rMS-RPBEl run on cubic MnW2Ti(110) in F-43m, thickness t = 4.3 Å (remark: doubtful: it includes the strain energy of another functional's geometry) finished: E_surf = 2.86 J/m²
PET-OMat-S (machine-learned potential) run on rhombohedral Au2Pd3Ca(0001) in R-3m, thickness t = 21.0 Å finished: E_surf = 0.92 J/m²
r²SCAN+rVV10 run on rhombohedral ordered LaTe0.75S0.25(11-20) in R-3m, thickness t = 6.5 Å (remark: doubtful: it includes the strain energy of another functional's geometry) finished: E_surf = 0.93 J/m²
AM05 run on monoclinic InPt2Sr2(100) in C2/c, thickness t = 5.0 Å (remark: doubtful: it includes the strain energy of another functional's geometry) finished: E_surf = 0.96 J/m²